Compound & Space group & Case & Method & Ionization energy [eV] \\
\hline
Ba$_2$S$_3$Sr & P$\bar{3}$m1 & (10$\bar{1}$0)-oriented surface, 7.6 Å thick & DFT (LDA) & 5.01 \\
RbScTe2 & P63/mmc & (11-20) surface, 6.4 Å film & r²SCAN+D3(BJ) & 4.22 \\
antifluorite Li$_2$S & - & (110)-oriented surface, 16.1 Å thick & DFT-r2SCAN & 5.69 \\
LuSF & R-3m & (11-20) surface, 3.9 Å film & DFT-r2SCAN & 6.91 \\